crystal & space group & case & theory & remark & result \\
\hline
bare β-Ga2O3 (010) surface & - & O atom (in OH; bonded to H, and to 2 Ga of the surface) of the adsorbed product of the step H2O → OH* + H* (H2O dissociates at a bond to H), at a coverage of 0.73/nm² & HSE06 ΔSCF on r²SCAN+rVV10 geometries & not checked against measurements; the surface is metastable, as it has a lower form; the product may have lower forms & O 1s binding energy shift relative to O bonded to 2 H in gas-phase H2O -1.61 eV \\
alpha-quartz GeO2 & P3121, No. 152 & hafnium substituting for germanium, charge 0, atom: O with 1 Ge at 1.73 Å and 1 Hf at 1.94 Å, 1.9 Å from the defect & PBEsol ΔSCF on r²SCAN geometries & such values missed their lab check & binding-energy shift of the O 1s photoemission peak from its position in the defect-free material -0.64 eV \\